Simulation summary

formula	case	method	remark	result
α-cristobalite SiO2(101) with 4.9 single silanols per nm²	reaction O-BCl2* + H2 → O-BHCl* + HCl (co-reactant's ligand exchange; following O-H* + BCl3 → O-BCl2* + HCl; the grafted B is bonded to one O of the surface), 1.63 nm² cell	r²SCAN+rVV10	-	saddle-point distance R(H···Cl) of the bond formed in the reaction 1.59 Å; saddle-point distance R(B···H) of the bond formed in the reaction 1.31 Å; H-H distance at the transition state (a bond that the reaction breaks) 1.02 Å; saddle-point distance R(B···Cl) of the bond broken in the reaction 2.19 Å; lower bound on the magnitude of the TS imaginary frequency 829 cm^-1
zinc-blende-structure ZnS(110) with one H2S on each top Zn, two intact for every one split into SH and H	reaction S-H* + TiCl4 → S-TiCl3* + HCl (first ligand exchange), 1.22 nm² simulation cell	r²SCAN+rVV10	the reference surface relaxed to a lower form	TS distance between the H and Cl atoms that become bonded 1.46 Å; TS distance between the Ti and S atoms that become bonded 2.65 Å; transition-state interatomic distance of the S–H bond broken in the reaction 1.74 Å; transition-state interatomic distance of the Ti–Cl bond broken in the reaction 2.71 Å; lower bound on ν_imag at the transition state 125 cm^-1